With DFT (LDA), we obtain for Ca and Ti co-doped wurtzite AlN (16.7% and 16.7% of cation sites, respectively) ((0001) film, -2% epitaxial strain, one Al32Ca8Ti8N48 SQS supercell) (remark: the same calculation in r2SCAN+rVV10 missed its lab check) an optical permittivity perpendicular to c of 5.61 and an optical permittivity along c of 5.84.
Calculations on the etch reaction 1/2 Al2O3(s) + 3 HCl(g) + CO(g) → AlCl3(CO)(g) + 1.5 H2O(g) of Al2O3 (bulk) (R-3c) with HSE06-D3(BJ)//r2SCAN+rVV10 (remark: only r2SCAN+rVV10 has a lab check's verdict) yield an overall reaction energy per atom removed of 0.98 eV.